DFT results

DFT-r2SCAN run on Cu7Ag in No. 123 finished: rigidity modulus = 47 GPa, Young's modulus (Y) = 129 GPa